DFT results

Compound & Space group & Functional & Remark & Result \\
\hline
CuMn$_{2}$(PO$_{4}$)$_{2}$ & P$\bar{1}$ & r2SCAN+U & - & Curie temperature 59 K; mean field temperature 116 K; Curie Weiss temperature -50 K; magnon bandwidth 92 meV; spin wave stiffness 14 meV Å²; exchange stiffness 0.33 pJ/m \\
palladium platinum phosphide (PdPt$_{5}$P) & P4/mmm & r²SCAN & - & states at Fermi level with spin-orbit coupling 0.71 per eV per atom \\
Pd(O$_{2}$)F$_{2}$ & P$\bar{1}$ & r2SCAN+rVV10 & - & electron mass (at 16° from the normal to the ac plane) 1.8 m_e; electron mass (at 16° from [1−1−1]) 3.0 m_e; electron mass (at 24° from a) 4.6 m_e \\
intermetallic Mg$_{2}$PtCu$_{3}$ & R$\bar{3}$m & r²SCAN & metallic, and in good metals electrons carry most of the heat & bulk over shear modulus 2.18; longitudinal sound speed 4.93 km/s; transverse sound speed 2.63 km/s; mean sound speed 2.94 km/s; Debye temperature 357 K; minimum lattice thermal conductivity 0.95 W/(m K) \\